First-principles data

chromium phosphide Cr2P (Pnma, No. 62) | r2SCAN | incompressibility: 99 GPa
CrTa19Nb4S16 (Pm) | r2SCAN+rVV10 | formation energy from the elements: -0.9 eV per atom
zinc nickel oxide ZnNi3O4 (P63/mmc, No. 194) | r2SCAN+U | average volume per atom: 9 Å³ per atom
scandium nickel arsenide ScNiAs (F-43m, No. 216) | r2SCAN | formation energy from the elements: -1.1 eV per atom
ruthenium vanadium oxide RuV2O6 (Pbcn, No. 60) | r2SCAN+U | formation energy from the elements: -2.0 eV per atom
3R-NbS2 | r2SCAN+rVV10 | calculated bandgap: 0.2 eV [expt.: NbS2 (2H, P63/mmc): band gap 0 eV (a metal, no gap)]
NaSiB3 (R-3m) | r2SCAN | net magnetic moment μ: 0.0 Bohr magnetons per atom
(0 0 1)-oriented Mn2TiK3As3S surface (Cm, No. 8) | r2SCAN+rVV10 (remark: may be polar) | surface energy: 0.3 J/m2
ordered Tm2Se1.5S1.5 (I213, No. 199) | r2SCAN | formation energy from the elements: -2.3 eV per atom
Pb4Sr12Po3Te13 (Im-3m, No. 229) | r2SCAN+rVV10 | calculated density: 5.86 g/cc | signed distance to the hull of all other phases (positive above): 32 meV per atom | cohesive energy: 3.94 eV per atom
SrSiF6 (R-3) | G0W0 with the Bethe-Salpeter equation (from r2SCAN) (remark: estimated for the indirect exciton, with the direct one at 11.24 eV) | calculated G0W0+BSE optical gap: 11.03 eV
tungsten ruthenium silicide WRuSi (Pnma, No. 62), (2 1 0) surface | r2SCAN | surface energy: 2.4 J/m2
YBiIrSe5 (P21/m) | r2SCAN+rVV10 | average volume per atom: 25 Å³ per atom
vanadium ruthenium silicide VRu8Si7 (Pm-3m, No. 221) | r2SCAN | calculated density: 8.79 g/cc | signed distance to the hull of all other phases (positive above): 25 meV per atom | cohesive energy: 6.11 eV per atom | density of states at the Fermi level: 0.21 per eV per atom
SnFeSe2O6 (P1, No. 1) | r2SCAN+U+rVV10 | average volume per atom: 19 Å³ per atom
Cu2ZnNiO5 (Cm) | r2SCAN+U | average volume per atom: 10 Å³ per atom
Mn-Pt-Al compound Mn2PtAl (P4/mmm, No. 123) | r2SCAN | formation energy from the elements: -0.6 eV per atom
copper magnesium cobalt oxide CuMgCoO3 (Cm, No. 8) | r2SCAN+U (remark: the magnetic order is undecided) | highest magnetic moment on any atom: 2.57 μ_B | μ_0M_s: 0.40 T | FM stabilisation energy against the most favourable competing order: -73 meV per magnetic atom
Li2MgFeO4 (P2/c) | r2SCAN+U | average volume per atom: 9 Å³ per atom
Ti-Mo-Mn compound Ti4Mo2Mn7 (R-3m, No. 166) | r2SCAN | average volume per atom: 14 Å³ per atom
FeNiHTeO6 (Pc, No. 7) | r2SCAN+U | net magnetic moment μ: 0.3 Bohr magnetons per atom
(0 1 2)-oriented orthorhombic FeNdO3 surface | r2SCAN+U | surface energy: 1.5 J/m2
AuZn2In (Pmmn) | r2SCAN+rVV10 | incompressibility: 88 GPa
V3Te2Se (Cmcm, No. 63) | r2SCAN+rVV10 | average volume per atom: 21 Å³ per atom
niobium manganese gallium germanide Nb3Mn3GaGe2 (P-62m, No. 189) | LDA (remark: the magnetic order is undecided) | highest magnetic moment on any atom: 1.20 μ_B | μ_0M_s: 0.00 T | absolute DOS spin polarization at E_F: 0.00 % | FM stabilisation energy against the most favourable competing order: -31 meV per magnetic atom
BaV4O10·4H2O (P-1, No. 2) | r2SCAN+U | calculated density: 3.36 g/cc | signed distance to the hull of all other phases (positive above): 12 meV per atom
lithium aluminum hydride LiAlH4 (P21212, No. 18) | r2SCAN | incompressibility: 43 GPa
MnNH (P4/nmm, No. 129) | r2SCAN+rVV10 | average volume per atom: 10 Å³ per atom
manganese cobalt phosphide Mn3CoP3 (Cmc21, No. 36) | r2SCAN+rVV10 | highest magnetic moment on any atom: 3.42 μ_B | μ_0M_s: 0.00 T | absolute DOS spin polarization at E_F: 0.00 % | FM stabilisation energy against the most favourable competing order: -64 meV per magnetic atom
Al8Ga6ZnIrSc16 (Fm-3m, No. 225) | PBEsol | average volume per atom: 18 Å³ per atom
cesium cobalt oxide Cs2CoO3 (Cmcm, No. 63) | HSE06 | formation energy from the elements: -1.3 eV per atom
Ir3TaO8 (Immm) | r2SCAN | calculated density: 11.14 g/cc | signed distance to the hull of all other phases (positive above): 69 meV per atom | cohesive energy: 5.82 eV per atom | density of states at the Fermi level: 0.33 per eV per atom